Computed values

Na2HCl (11-20) surface (R-3m), thickness t = 7.4 Å by PBEsol => VBM depth below vacuum 4.8 eV
SnSi2Ge3 (11-20) surface (P3m1), 8.1 Å thick hydrogen-passivated film by PBEsol => VBM depth below vacuum 4.5 eV
4H-GaSe, two-dimensional crystal, 4 ML by LDA (remark: doubtful) => VBM depth below vacuum 5.5 eV; vs lab value: GaSe (phase not stated): ionisation energy = 5.4 eV
SiO2 (010) surface (Pna21), thickness t = 14.2 Å by SCAN => VBM depth below vacuum 8.4 eV; vs lab value: SiO2 (amorphous): ionisation energy = 9.4 eV
In2CTe (11-20) surface (R3m), thickness t = 5.9 Å by PBEsol => VBM depth below vacuum 4.7 eV
Mo3S4Se2, neutral vacant Mo site (Va_{Mo}) (next to 3 S and 3 Se) in a sheet, supercell of 27 atoms by PBEsol => VBM depth below vacuum 5.3 eV
WSiC2 (11-20) surface (P3m1), thickness t = 7.7 Å by PBE => VBM depth below vacuum 4.8 eV
ordered Hf0.5Ti0.5O2, (100)-oriented slab, thickness ≈ 8 Å, S substituted for the outermost O by PBE => VBM depth below vacuum 7.3 eV
Cs2SiF6 (110) surface (Fm-3m), thickness t = 9.4 Å by PBE => VBM depth below vacuum 7.6 eV
MgZnO2 (P4/mmm), (110) surface, 4.3 Å film by HSE06 => VBM depth below vacuum 5.6 eV
Al2O3 (R3m), (11-20) surface, 10.6 Å film by PBEsol => VBM depth below vacuum 6.7 eV
BaH2 (Pnma), (001) surface, 15.5 Å film by PBEsol => VBM depth below vacuum 3.7 eV
InS, two-dimensional crystal by HSE06 => VBM depth below vacuum 6.9 eV
chalcopyrite CuInS2 (110) surface (I-42d), thickness t = 5.9 Å by PBEsol+D3 => VBM depth below vacuum 5.3 eV; vs lab value: CuInS2 (I-42d): ionisation energy = 5.05 eV
CdSbS2Cl (Pnma), (001) surface, 12.8 Å film by LDA => VBM depth below vacuum 5.4 eV
AlAs, (110)-oriented slab, thickness ≈ 10 Å, Sb substituted for the outermost As by AM05 => VBM depth below vacuum 4.7 eV
HfO2 (100) surface (P42/nmc), thickness t = 9.0 Å by PBEsol => VBM depth below vacuum 5.1 eV
MgSn5O6 (Cm), two-dimensional crystal, 1L nanosheet by r²SCAN+rVV10 (remark: doubtful) => VBM depth below vacuum 5.7 eV
MoSeTe (Pm), two-dimensional crystal, 1L nanosheet by PBE+D3(BJ) => VBM depth below vacuum 5.0 eV
NaMgAs (100) surface (P4/nmm), thickness t = 10.9 Å by PBEsol => VBM depth below vacuum 4.2 eV
rhombohedral In2O3 (0001) surface, thickness t = 7.4 Å by HSE06@PBE => VBM depth below vacuum 7.8 eV; vs lab value: In2O3 (Ia-3): ionisation energy = 8.15 eV
ordered Ga0.5Al0.5Sb (11-20) surface (R3m), thickness t = 4.3 Å by LDA => VBM depth below vacuum 5.0 eV
Ge2N2O (010) surface (Cmc21), thickness t = 5.8 Å by HSE06@PBE => VBM depth below vacuum 7.3 eV
Mo2SeS3, sheet by HSE06 => VBM depth below vacuum 6.1 eV